Simulation summary

SnBi4Se7 in P-3m1 by LDA → ΔHf -0.4 eV atom⁻¹
yttrium lutetium cobalt carbide Y3LuCo4C4 in I-42m by PBEsol → ΔHf -0.4 eV atom⁻¹
magnesium silver antimonide Mg2AgSb in Fm-3m by LDA → ΔHf -0.2 eV atom⁻¹
TiNbCu2 intermetallic in P4/mmm by PBEsol → ΔHf 0.0 eV atom⁻¹
FeCo4Ni intermetallic in P3m1 by HSE06 → ΔHf 0.0 eV atom⁻¹
Al4NPAs2 in P-4m2 by PET-OMAD-S (machine-learned potential) → ΔHf -0.5 eV atom⁻¹
lithium silver indium sulfide LiAgIn2S4 in I-4 by PBEsol → ΔHf -0.7 eV atom⁻¹
manganese zinc selenide MnZn3Se4 in P-42m by N12 (remark: doubtful: it includes the strain energy of another functional's geometry) → ΔHf -0.5 eV atom⁻¹
SrPbP in P4/nmm by r2SCAN → ΔHf -0.8 eV atom⁻¹
Pd3PtSn4 intermetallic in Pm by MACE-MPA-0 (machine-learned potential) → ΔHf -0.5 eV atom⁻¹
Ba4SiGe3O12 in P1 by PBEsol → ΔHf -2.5 eV atom⁻¹
AgAlSSe in I212121 by r2SCAN → ΔHf -0.8 eV atom⁻¹
magnesium platinum silver antimonide MgPt4AgSb in P4/mmm by MS-B86bl → ΔHf -0.4 eV atom⁻¹
SrCaOTe in P63mc by r2SCAN → ΔHf -2.3 eV atom⁻¹
Ti4SnN2O in P-6m2 by r²SCAN+rVV10 (remark: doubtful: it includes the strain energy of another functional's geometry) → ΔHf -1.8 eV atom⁻¹
Ti2Pt2S3Se5 in Pm by optB86b-vdW (remark: doubtful: it includes the strain energy of another functional's geometry) → ΔHf -0.8 eV atom⁻¹
calcium osmium oxide Ca2OsO6 in P-3 by RPA@r²SCAN → ΔHf -2.0 eV atom⁻¹
manganese gallium carbide Mn2GaC in C2/m by LDA (remark: doubtful: it includes the strain energy of another functional's geometry) → ΔHf -0.1 eV atom⁻¹
Ti2Sn2PtS10 in P-3m1 by rev-vdW-DF2 (remark: doubtful: it includes the strain energy of another functional's geometry) → ΔHf -0.9 eV atom⁻¹
hafnium germanate in Pmmm by r2SCAN → ΔHf -2.7 eV atom⁻¹
YGa2Ge2 in I4/mmm by PET-OMAD-S (machine-learned potential) → ΔHf -0.3 eV atom⁻¹
magnesium cadmium zinc telluride MgCd5ZnTe7 in R3m by MACE-MPA-0 (machine-learned potential) → ΔHf -0.5 eV atom⁻¹
Sc2ZrCu3 intermetallic in P4/mmm by vdW-DF-C09 (remark: doubtful: it includes the strain energy of another functional's geometry) → ΔHf -0.2 eV atom⁻¹
H6O2ICl in R3m by SevenNet-l3i5+D3(BJ) (machine-learned potential) → ΔHf -0.8 eV atom⁻¹
Cs2O8IBr in I-4m2 by SevenNet-0+D3(BJ) (machine-learned potential) → ΔHf -0.7 eV atom⁻¹
Cd3ZnS3Se in P3m1 by LDA+SOC (remark: doubtful: it includes the strain energy of another functional's geometry) → ΔHf -0.6 eV atom⁻¹
lutetium orthovanadate in Cmcm by HSE06 (remark: doubtful: it includes the strain energy of another functional's geometry) → ΔHf -3.0 eV atom⁻¹
ScNiSn intermetallic in F-43m by MACE-MPA-0 (machine-learned potential) → ΔHf -0.6 eV atom⁻¹
TaTi3Mo4 intermetallic in Pmmm by PET-OMat-S (machine-learned potential) → ΔHf -0.1 eV atom⁻¹
TiRuAgPt in Pmmm by MACE-MPA-0 (machine-learned potential) → ΔHf -0.3 eV atom⁻¹
sodium gallium selenide NaGaSe2 in R-3m by PET-OMAD-S (machine-learned potential) → ΔHf -0.7 eV atom⁻¹
PtPd in P-6m2 by AM05 → ΔHf 0.0 eV atom⁻¹